DFT results

Formula, Space group, System, experiment, Theory, Remark, Result
CsRbBi2S4, "C2, No. 5", "(100) slab, film 15.7 angstroms in thickness", -, HSE06, -, electron affinity (EA) 2.43 eV
Sr2SnSb2, "P4/mbm, No. 127", -, -, SCAN, -, density of states within about 0.4 eV of the Fermi energy 0.492 states/eV per atom
Mo3VS6Se2, "Imm2, No. 44", "As_Se, substitution level 1/4", -, r2SCAN+D3(BJ)-ATM, -, density of states within about 0.4 eV of the Fermi energy 0.455 states/eV per atom
UCu2Ge2, "I4/mmm, No. 139", "(100) slab, film 6.0 angstroms in thickness", -, PBEsol, -, surface energy σ 1.81 J/m²
Y8Ni, "P-62m, No. 189", -, -, PBEsol, -, K_0 47 GPa
MgRhF6, R-3, -, -, r2SCAN+D3(BJ), -, largest atomic spin magnetic moment 0.636 Bohr magnetons
Ta5Nb6Pd, Immm, -, -, PBEsol, -, average volume per atom 17.3 Å^3/atom
YbCuSb, P63mc, "(11-20) surface, 8.9 Å film", -, r2SCAN, 4f levels left out, ionization energy 3.56 eV
Y2GaSi2, -, "film, in (100) orientation,, thickness ≈ 8 Å, indices referred to the ordered cell", -, PBEsol, -, computed band gap E_g 0.00 eV
Ru3Ir, "Imm2, No. 44", "(100) slab, film 6.8 angstroms in thickness", -, LDA, doubtful: it includes the strain energy of another functional's geometry, surface energy σ 4.19 J/m²
InBi4Te7, P-3m1, "neutral Te vacancy (site 3 of 4), 36-atom cell", -, r2SCAN+D3(BJ), -, mean outward displacement of first-shell atoms from the defect site -0.189 Å; max. displacement of host atoms 0.193 Å
scheelite-type yttrium orthovanadate, -, -, YVO4 (I41/amd): band gap 3.8 eV, LDA, -, computed largest energy gap near the Fermi level 2.842 eV; computed electronic gap between occupied and empty levels 2.842 eV
TiSi4C5, Cm, "P substituting for Si (site 4 of 4), 1 in 12", -, mBJ, doubtful, total spin magnetic moment of the cell 0.958 Bohr magnetons
CaAg2O4, "I4_1/a, No. 88", "Pd_Ag, substitution level 1/8", -, HSE06, -, computed largest energy gap near the Fermi level 1.750 eV; computed electronic gap between occupied and empty levels 1.750 eV; total spin magnetic moment of the cell 1 Bohr magnetons; largest atomic spin magnetic moment 0.495 Bohr magnetons
Au2Ag3Cu2, "Cmmm, No. 65", "(110) slab, film 12.0 angstroms in thickness", -, r2SCAN+SOC, -, density of states within about 0.2 eV of the Fermi energy 0.278 states/eV per atom
Cs2PbF6, "P-3m1, No. 164", "(11-20) slab, film 12.8 angstroms in thickness", -, LDA, -, ionization energy 8.20 eV
Zr2S3, R-3, "neutral H interstitial, 40-atom cell, Zr-rich", -, PET-OMat-S (machine-learned potential), -, formation energy 0.48 eV
CdGa4O7, "C2/c, No. 15", "Ni_Ga (site 2 of 2), substitution level 1/8", -, r2SCAN+rVV10, -, total spin magnetic moment of the cell 3 Bohr magnetons; largest atomic spin magnetic moment 1.959 Bohr magnetons
TiNiGe half-Heusler, -, -, -, PBEsol, -, average volume per atom 14.6 Å^3/atom
In5GaSe6, "P3m1, No. 156", -, -, r2SCAN+D3(BJ), -, cell parameter a 3.976 Å; cell parameter along the c axis 25.14 Å
CsRbH2Br3Cl, "C2, No. 5", -, -, rSCAN, doubtful: it includes the strain energy of another functional's geometry, formation energy from the elements -1.31 eV atom⁻¹
In3AlSb4, "P3m1, No. 156", "(11-20) slab, film 9.1 angstroms in thickness", -, PBEsol, -, ionization energy 4.86 eV
TaCoAl2, "P4/mmm, No. 123", "(110) slab, film 10.0 angstroms in thickness", -, r2SCAN, -, average nearest-neighbor distance 2.526 Å; film thickness (nucleus to nucleus) 8.107 Å; minimum distance between any two atoms 2.427 Å
Ga2BN3, "Imm2, No. 44", "Vac_N^{0} (next to 1 B), 30-atom supercell, referenced to the pure elements", -, HSE06, doubtful: it includes the strain energy of another functional's geometry, formation energy 3.68 eV
Cu2CdGeTe4, C2, -, "Cu2CdGeTe4 (tetragonal, I-42m): density 6.05 g/cm³", PBEsol, -, cell parameter a 8.613 Å; unit-cell parameter b 12.15 Å; cell parameter along the c axis 6.089 Å; crystallographic density D_x 6.058 g/cm3; average nearest-neighbor distance 2.588 Å; average distance from Cd to its 4 nearest neighbors 2.787 Å
half-Heusler ZrIrAs, F-43m, "neutral As-on-Zr antisite, 48-atom cell, from the pure elements", -, LDA, doubtful: it includes the strain energy of another functional's geometry, formation energy 2.54 eV
Zn3Al, "R-3m, No. 166", "(11-20) slab, film 5.6 angstroms in thickness", -, LDA, doubtful: it includes the strain energy of another functional's geometry, surface energy σ 1.42 J/m²
WMo3S6Se2, "Imm2, No. 44", -, -, HSE06+D3(BJ), -, computed largest energy gap near the Fermi level 1.108 eV; computed electronic gap between occupied and empty levels 1.108 eV
TlHSnF6, "P1, No. 1", "Vac_F^{0} (site 6 of 6), 36-atom supercell, referenced to the pure elements", -, PBEsol, -, formation energy 3.88 eV
CoPt2, I41/amd, "(001) surface, 17.2 Å film", -, r2SCAN+rVV10, -, electron work function 5.26 eV
KLaTi2O6, "Imm2, No. 44", "Zr_La, substitution level 1/4", -, r2SCAN, doubtful, total spin magnetic moment of the cell 0.479 Bohr magnetons; largest atomic spin magnetic moment 0.055 Bohr magnetons
Ru3Co5Si8, "R3, No. 146", "Ga_Co (next to 7 Si), substitution level 1/10", -, PET-OMat-S (machine-learned potential), -, ΔE_sub 2.07 eV